DFT results

| crystal | space group | case | theory | remark | result |
|---|---|---|---|---|---|
| half-monolayer (2×1) phase of O in triply coordinated sites on Mo(110) | - | Hf atom (in C6H18HfN3; bonded to 3 N, and to 2 O of the surface) of reacted Hf(NMe2)4 (split into C6H18HfN3 (on Mo and O) and C2H6N (on Mo)), coverage 0.89 per nm² | r2SCAN on r2SCAN+rVV10 geometries | other products may be lower | Bader charge on Hf in the ground state 2.39 e; q_Bader(Hf) with the core hole (hole charge included) 2.32 e; core-hole-induced increase in the adsorbate's Bader electron count (overestimates CT) 0.79 |
| hydroxylated monoclinic HfO2(-111), with 2.3 terminal OH and 2.3 bridging OH per nm² | - | Hf atom (in C9H24HfN3O3; bonded to 3 N, and to 2 O of the surface) of the adsorbed product of the step O-Hf(NEtMe)3* + O3 → O-Hf(NEtMe)2(NMeCHMe-OOOH)* (earlier: Hf(NEtMe)4 binds at O-H and loses NEtMe as HNEtMe), coverage 0.76 per nm² | r2SCAN on r2SCAN+rVV10 geometries | the product may have lower forms | Bader charge on Hf in the ground state 2.43 e; q_Bader(Hf) with the core hole (hole charge included) 2.47 e; core-hole-induced increase in the adsorbate's Bader electron count (overestimates CT) 0.38 |
| ordered Hf0.5Zr0.5O2 | Pc, no. 7 | W at the Hf position, polar orthorhombic phase, Hf and Zr in alternate (001) planes, charge +2, atom: Hf with 7 O at 2.02 to 2.32 Å, 3.8 Å from the defect | r²SCAN | - | ground-state Bader charge of Hf 2.66 e; change in Hf Bader charge relative to the perfect crystal 0.00 e |
| MIM structure with a monoclinic HfO2(010) dielectric and TiN(001) electrodes | - | Hf atom (bonded to 5 O at 1.96 to 2.29 Å, 1 H at 2.07 Å and 1 N at 2.29 Å; bonded to the added H; 2.5 Å into the monoclinic HfO2(010) from the electrode's outer plane) at interstitial H (1.7 Å into the monoclinic HfO2(010) from the electrode's outer plane) in a stack | r²SCAN | one small model of the interface; the stack has a lower, rebuilt form; includes a wider rearrangement of the stack; atoms move off their sites | Bader charge on Hf in the ground state 2.59 e; on-site electron population difference, core-hole state minus ground state, in bands within ~1 eV of EF 0.52 |
| dried amorphous SiO2, with strained, exposed Si and 1.4 free OH per nm² | - | Hf atom (in C3H9HfO3; bonded to 3 O, and to 3 O of the surface) of reacted Hf(OMe)4 (split into C3H9HfO3 (on O and Si) and CH3O (on Si)), coverage 0.69 per nm² | r2SCAN on r2SCAN+rVV10 geometries | one small patch, and a learned potential made the glass; the surface is metastable, as it has a lower form; other products may be lower | Bader charge on Hf in the ground state 2.62 e; q_Bader(Hf) with the core hole (hole charge included) 2.78 e; core-hole-induced increase in the adsorbate's Bader electron count (overestimates CT) 0.37 |
| bare Si(111), with adatoms and rest atoms (2×2) | - | Hf atom (in Cl3Hf; bonded to 3 Cl, and to 2 Si of the surface) of reacted HfCl4 (split into Cl3Hf (on Si) and Cl (on Si)), coverage 0.65 per nm² | r2SCAN on r2SCAN+rVV10 geometries | the real surface's full reconstruction is left out; other products may be lower | Bader charge on Hf in the ground state 2.09 e |
| TiN(111) covered by 2/3 ML O + 1/3 ML OH, both on the N sites that continue the bulk lattice | - | Hf atom (bonded to 4 Br, and to O of the surface) of intact adsorbed HfBr4, coverage 1.08 per nm² | r2SCAN on r2SCAN+rVV10 geometries | an idealized termination | Bader charge on Hf in the ground state 2.30 e; q_Bader(Hf) with the core hole (hole charge included) 2.07 e; core-hole-induced increase in the adsorbate's Bader electron count (overestimates CT) 0.85 |
| hydroxylated (1-102)-oriented α-Al2O3 slab with 4.1 singly coordinated and 4.1 bridging OH groups per nm² | - | Hf atom (in Cl3Hf; bonded to 3 Cl, and to 3 O of the surface) of the adsorbed product of the step O-H* + HfCl4 → O-HfCl3* + HCl, coverage 0.82 per nm² | r2SCAN on r2SCAN+rVV10 geometries | the product may have lower forms | Bader charge on Hf in the ground state 2.56 e; q_Bader(Hf) with the core hole (hole charge included) 2.61 e; core-hole-induced increase in the adsorbate's Bader electron count (overestimates CT) 0.46 |
| C1 Si1 | F-43m, no. 216 | Hf_Si at the (111) CTB, a rotation twin, charge 0 | r²SCAN | - | Q_Bader(Hf), site nearest the fault plane 2.08 e; shortest interatomic distance from Hf at the site adjacent to the fault plane (closest site) 2.089 Å; QTAIM charge of Hf at a site remote from the fault 2.07 e; distance between Hf and its closest neighboring atom, far from the fault 2.088 Å; V_rel (far from the fault) 10.2 Å³ |
| monoclinic-phase HfO2(001) capacitor with TaN(001) electrodes | - | Hf atom (bonded to 5 O at 1.94 to 2.17 Å; 2.9 Å into the monoclinic HfO2(001) from the electrode's outer plane) in a stack | r²SCAN | one small model of the interface; the stack has a lower, rebuilt form | Bader charge on Hf in the ground state 2.58 e; on-site electron population difference, core-hole state minus ground state, in bands within ~1 eV of EF 0.65 |
| amorphous HfO2/amorphous SiO2 stack sandwiched between TiN(001) electrodes with 1.7 additional oxygen atoms/nm² | - | Hf atom (bonded to 6 O at 2.01 to 2.44 Å and 1 N at 2.33 Å; 2.5 Å into the amorphous HfO2 from the electrode's outer plane) in a stack | r²SCAN | one small model of the interface | Bader charge on Hf in the ground state 2.69 e; on-site electron population difference, core-hole state minus ground state, in bands within ~1 eV of EF 0.46 |
| one hafnium atom on an unsupported 1H-phase NbS2 monolayer with one sulfur vacancy on the upper side | - | where it lands from below | rev-vdW-DF2 | - | net Bader charge of Hf 1.63 e; Hirshfeld atomic spin moment, Hf 0.00 Bohr magnetons; total magnetisation 0 Bohr magnetons; shortest Hf-S distance 2.31 Å; shortest Hf-Nb distance 3.10 Å |
| one Hf atom on suspended single-layer 1H-MoS2 with two adjacent S2 double vacancies, each an empty column | - | where it lands | r2SCAN+rVV10 | - | net Bader charge of Hf 1.33 e; Hirshfeld atomic spin moment, Hf 0.00 Bohr magnetons; total magnetisation 0 Bohr magnetons; shortest Hf-S distance 2.59 Å; shortest Hf-Mo distance 2.61 Å |
| HfSiO4 | I41/amd | vacancy of Hf, charge -2, atom: Hf with 7 O at 1.96 to 2.22 Å, 3.6 Å from the defect | r²SCAN | - | ground-state Bader charge of Hf 2.71 e; change in Hf Bader charge relative to the perfect crystal -0.03 e |
| added Hf atom in a-Ru50Ta50 | - | relaxed from the largest voids, mean over sites | r²SCAN | a learned potential made the glass | net atomic charge of Hf at its resting site from Bader analysis 1.29 e; atomic volume of Hf at its relaxed site from Bader analysis 13.5 Å³; atomic magnetic moment of Hf at a local energy minimum 0.0 Bohr magnetons; separation of the hafnium atom from its closest neighbor in the relaxed state 2.58 Å |
| hydroxylated monoclinic ZrO2(-111), with 4.5 bridging OH per nm² | - | Hf atom (in C12H33HfN4; bonded to 4 N, and to 2 O of the surface) of reacted Hf(NEtMe)4 (turned into C12H33HfN4 (with H from the slab, on O and Zr)), coverage 0.75 per nm² | r2SCAN on r2SCAN+rVV10 geometries | other products may be lower | Bader charge on Hf in the ground state 2.52 e; q_Bader(Hf) with the core hole (hole charge included) 2.54 e; core-hole-induced increase in the adsorbate's Bader electron count (overestimates CT) 0.27 |
| one hafnium atom on an unsupported 1H-phase WSe2 monolayer with one selenium vacancy on the upper side | - | where it lands from below | r2SCAN+rVV10 | - | net Bader charge of Hf 0.97 e; Hirshfeld atomic spin moment, Hf 2.07 Bohr magnetons; total magnetisation 4 Bohr magnetons; shortest Hf-Se distance 2.61 Å; shortest Hf-W distance 3.40 Å |